First-principles data

Crystal; Space group; Functional; Optical reflectivity R at 450 nm [%]; Optical reflectivity R at 550 nm [%]; Optical reflectivity R at 633 nm [%]; Optical reflectivity R at 650 nm [%]
hexagonal BaLa3S4; P63/mmc; r²SCAN+rVV10; 14; 9; 36; 44
Pd2PtSn; F-43m; r²SCAN; 42; 51; 61; 62
tetragonal CaAu2InGa; P4/nmm; r²SCAN; 61; 75; 73; 73
tetragonal Y4Rh3Au; P4/mmm; r²SCAN; 34; 44; 57; 60
TiVSi; Pnma; r²SCAN; 49; 50; 53; 53
cubic TiCoNiIn; F-43m; r²SCAN; 51; 39; 54; 55
orthorhombic YAuTe2; Amm2; r²SCAN+rVV10; 35; 44; 48; 48
monoclinic Sr2Ga2Al3; C2/m; r²SCAN; 55; 53; 52; 52
monoclinic Sr2In2Sn; C2/m; r²SCAN; 49; 50; 51; 51
LaAgAu; Pmma; r²SCAN; 49; 53; 63; 66
tetragonal TiRh2Pt; P4/mmm; r²SCAN; 72; 64; 65; 67
orthorhombic Au4In3Ga4; Immm; r²SCAN; 76; 78; 79; 79